Simulation summary

When W on C's site in C [Fd-3m] (charge +1, spin 1/2, about D2d symmetry, nucleus: C with 4 C at 1.54 to 1.56 Å, 2.96 Å from the atom with the most spin, mean of 8 alike) is calculated with DD-PBE0 on HSE06 geometries, the ¹³C Fermi contact term a is 1.15 MHz, the ¹³C anisotropic hyperfine parameter b (A∥ = a + 2b) is 0.72 MHz and the atomic spin population (Voronoi partitioning) is 0.003 electrons.